Computed values

## RbMg₂Mn₂As₃ (rubidium magnesium manganese arsenide) in P4mm
r²SCAN+rVV10 results
E_form: -0.7 eV per atom

## CsPaTe₃ (cesium protactinium telluride) in I4/mcm
r²SCAN+rVV10 results
E_form: -1.1 eV per atom

## Sr₂YWO₆ (strontium yttrium tungsten oxide) in P2₁/c
DFT (r2SCAN) results
E_form: -3.1 eV per atom

## CsMg₂F₅ (cesium magnesium fluoride) in I4₁md
DFT (PBE) results
E_form: -3.3 eV per atom

## YbZnGe (ytterbium zinc germanide) in P6₃/mmc
DFT (r2SCAN) results
E_form: -0.7 eV per atom

## Sr₂Ca₅Ir₃N₁₀ (strontium calcium iridium nitride) in P4mm
DFT (r2SCAN) results
E_form: -0.7 eV per atom

## intermetallic Sc₆CoBi₂ in P6̄2m
DFT (PBEsol) results
E_form: -0.5 eV per atom

## Mn₃Cr₂O₈ (manganese chromium oxide) in C2/m
DFT (r2SCAN) results
E_form: -2.1 eV per atom

## RaBa₂Cl₆ (radium barium chloride) in P3̄m1
r²SCAN0 results
E_form: -3.0 eV per atom

## Cr₃AlSi₅ (chromium aluminum silicide) in C2
DFT (PBE) results
E_form: -0.3 eV per atom

## La₂O₂(TeO₃) in P1̄
DFT (PBE) results
E_form: -2.6 eV per atom

## CaCo2B2 in P6222
DFT (r2SCAN) results
E_form: -0.3 eV per atom

## KMo₂F₇ (potassium molybdenum fluoride) in C2
r²SCAN+U results
E_form: -2.8 eV per atom

## RbSbS₂ in C2/c
DFT (r2SCAN) results
E_form: -0.9 eV per atom

## Ta₃Ni₂SiB in Fd3̄m, spin-unpolarized
DFT (r2SCAN) results
E_form: -0.5 eV per atom

## SiH4 in P21/c
r²SCAN+D4 results
E_form: 0.0 eV per atom